{"compound": "thermal ALD of Ir on Ir(100) using Ir(CH₂CHCH₂)₃ and O₃", "system": "doses: 10 Pa for 2 s then 100 Pa for 10 s, with 5 s purges", "method": "a mean-field microkinetic model on rev-vdW-DF2 (worse than guessing on published processes)", "remark": "this model missed its lab check; the model has no sink for the precursor's carbon, so any that stays limits growth; no growth of Ir, with solid IrO2 favoured; that may be false, as this functional puts deposition too far uphill", "net growth per cycle of iridium at a deposition temperature of 100 °C [atoms/nm²]": 0.058}